First-principles data

## (001)-oriented Si₀.₂₅Ge₀.₇₅ (2×1 surface, H-capped apart from the active site), band of the Si-Si stretch of SiH3 bonded to Si (mixed with the motion of the slab's own bonds; 2 modes per cell) at the reacting site after the step Si2H6(g) → SiH3* + SiH3* (at the two atoms of one dimer (bare Si and bare Si)), 2.5 nm² surface cell
rev-vdW-DF2 results
remark: not checked against measurements; the product may have lower forms
integrated IR absorption intensity per cell, polarised along the surface normal: 0.0 km/mol

## oxidation of the Si–H bond in SiF₃-H by peracetic acid in aqueous solution, 3 more waters included explicitly, 1 mol dm⁻³ etchant, oxidation proceeds stepwise
LC-ωPBE-D3(BJ)/SMD//B3LYP-D4 results
remark: this method missed its lab check; the change with temperature is unreliable; B3LYP-D4 and ωB97M-V disagree, so the saddle may be misplaced
common logarithm of the transition-state theory (TST) rate per bond per second in 1 molar etchant at 80 °C: -2.2

## amorphous SiO₂ with one OH group per six Si atoms (Si₃₆O₇₅H₆ model), reaction Si-O + H2 → Si-H + H-O of one molecule with one Si-O bond, before the reactant molecule is introduced, at a 1.61 Å bond chosen as representative, target Si bound to 4 O, leaving-group O shared by 2 Si with a bridging angle of 157°
r2SCAN+rVV10 results
remark: the glass is a bond-switching model
net charge on the attacked Si by Bader partitioning: 3.28 e
leaving O Bader charge: -1.63 e

## TiN(100) (clean surface), reaction [C4H9S]* + Zr(NMe2)4 → NMe2* + [C4H9S]Zr(NMe2)3 (Zr(NMe2)4 = tetrakis(dimethylamido)zirconium) at a full inhibitor layer of butanethiol (bound by BuSH → C4H9S* + ½ H2; 5.6 per nm²), less one molecule per cell,, in-plane cell area 1.78 nm², pressure of the gas 10 Pa
transition-state theory on optB88-vdW//r2SCAN+rVV10 results
remark: not checked against measurements; a higher saddle may lie on the way; from a constrained structure, not a true saddle; the reference layer relaxed to a lower form; with estimated vibrations
lg of the reactive collision probability at the surface at 250 °C: -36.2

## bilayer of H-MoSTe (S-Mo-Te from the bottom) on WSe2 in AbA BcB stacking, stacking notation starts at the bottom, capitals mark anions, common in-plane lattice imposed on the layers
optB86b-vdW results
remark: not checked against measurements
vacuum-aligned VBM (upper-side vacuum): -3.845 eV
EC − E_vac,top: -3.472 eV

## HfN in Fm-3m, Pt on Hf's site
RPBE on r2SCAN geometries results
remark: not checked against measurements
E_sol(Pt), μ_Pt = E_bulk(Pt), μ_Hf = E_bulk(Hf): 4.37 eV

## 180° DW on (21-30) in wurtzite-type LiI, IDB*, kink density 1 per 2.5 cells, wall displacement via kink migration, εxx = εyy = +3% with z along the polar axis
LDA on r2SCAN+rVV10 geometries results
remark: not checked against measurements
domain wall energy: 22.9 mJ/m²
activation energy per unit area for moving the entire domain wall one step: 15.0 mJ/m²

## Ni on Se's site in free-standing monolayer 1T-PtSe2
dielectric-dependent range-separated hybrid r2SCAN results
remark: such values missed their lab check
(+/0) CTL above the VBM: 0.36 eV
(+/0) CTL below the CBM: 2.11 eV
absolute (+1/0) transition level (vacuum level = 0): -6.08 eV
(0/-) CTL above the VBM: 1.98 eV
(0/-) CTL below the CBM: 0.49 eV
absolute (0/-1) transition level (vacuum level = 0): -4.46 eV

## substitutional S on the Ir site at the Σ3 (112)[1-10] symmetric tilt grain boundary of CsCl-type IrAl, segregation site: most open Ir, boundary area per solute atom = 0.88 nm²
r2SCAN results
remark: not checked against measurements
segregation energy E_seg (zero: solute substituting in bulk IrAl, negative: bound): -0.82 eV

## the aqueous cleavage of the Si-C bond of Si(OH)3-CH2SiH3 (a cluster model of SiC or SiCO) by HF2⁻, 4 further explicit waters, etchant at 1 mol/L, associative path
PBE0-D3(BJ)/SMD//B3LYP-D4 results
remark: this method missed its lab check
relative Gibbs energy of the pre-reactive complex (25 °C, separated reactants as zero): 0.8 kJ mol⁻¹
ΔG‡(TS1) vs. separated reactants (Si–F formation, 25 °C): 61.7 kJ mol⁻¹
ΔG of the adduct intermediate with respect to the separate reactants at 25 °C: 37.2 kJ mol⁻¹
Gibbs energy at 25 °C of the second activated complex (Si–C bond scission and 3 hydrogen transfers) taking the separated reactants as zero: 135.2 kJ mol⁻¹
ΔGPC relative to isolated reactants (T = 25 °C): -73.0 kJ mol⁻¹

## gaseous CdI2, name: cadmium diiodide
ωB97M-V//ωB97X-D3(BJ) results
energy change of the cation on relaxation from the neutral geometry: -0.13 eV
negative-ion energy change on relaxing from the neutral's geometry: -0.99 eV

## gas-phase reaction [La(NMe2)3]2 → 2 La(NMe2)3
a collision-limit estimate on ωB97M(2)//PBE0-D3(BJ) results
remark: not checked against measurements
upper-limit estimate of log10(k∞ / s⁻¹) at T = 200 °C: -3.4
upper-limit estimate of log10(k∞ / s⁻¹) at T = 300 °C: 0.6
upper-limit estimate of log10(k∞ / s⁻¹) at T = 400 °C: 3.4